[PBE+D3(BJ)] Sb₂SSeTe, 2D sheet, +1.5% in-plane biaxial strain: strain energy per atom = 3.548 meV/atom, mean in-plane 2D stress (positive = tensile) = 1.303 N/m
[DFT-r2SCAN] Rb2Y2S3O (Pm) (remark: doubtful): hole eff. mass (directional harmonic avg.) = 0.724 m₀
[PET-OMat-S (machine-learned potential)] Si₂CGe (No. 8), (010) plane strained biaxially by -3.6%: volume per atom = 14.5 Å^3/atom
[DFT-PBE] In2PAs (P-4m2) (remark: doubtful): G_Hill = 25.19 GPa, polycrystalline Young's modulus (Hill) = 65.33 GPa, second-order elastic constant C11 = 91.59 GPa, second-order elastic constant C12 = 28.00 GPa, second-order elastic constant C13 = 41.78 GPa, second-order elastic constant C33 = 76.43 GPa
[DFT (LDA)] Ag6AlPb (Pmm2): mean density of states in a window of roughly ±0.2 eV centred on E_F = 0.272 states/eV per atom
[DFT (LDA)] LiMgO₂ (No. 123), pressurized to 10 GPa: mean density of states in a window of roughly ±0.2 eV centred on E_F = 0.608 states/eV per atom, average electron speed at the Fermi level = 3.172 10⁵ m/s
[PET-OMat-S (machine-learned potential)] CoGe (cobalt monogermanide) (No. 166), (11-20) plane strained biaxially by -0.5%: volume per atom = 12.8 Å^3/atom
[DFT-PBE] GaAl₂P₃ (No. 9), (010) plane strained biaxially by +2.4%: hole eff. mass (directional harmonic avg.) = 0.294 m₀, strain energy per atom = 12.41 meV/atom, average in-plane normal stress (+ tensile, − compressive) = 3.929 GPa
[DFT-PBEsol] HfSiN2O (Cc): G_Hill = 51.78 GPa, polycrystalline Young's modulus (Hill) = 138.2 GPa, Hill-averaged Poisson ratio = 0.334, aggregate compressional wave velocity V_P = 6.143 km s⁻¹, transverse acoustic velocity v_T in polycrystalline form = 3.066 km s⁻¹
[MS2] TiGe₃O₈ (No. 71), in the SiGe₃O₈ lattice (remark: doubtful): average electron effective mass = 1.33 m₀
[PET-OMAD-S (machine-learned potential)] Be₂Hf₂AlSb (No. 187), (0001) plane strained biaxially by -0.8%: volume per atom = 16.0 Å^3/atom
[SevenNet-0 (machine-learned potential)] MgHgZnTe₃ (No. 156), P3m1 site ordering, fraction of unlike pairs = 50%: volume per atom = 33.5 Å^3/atom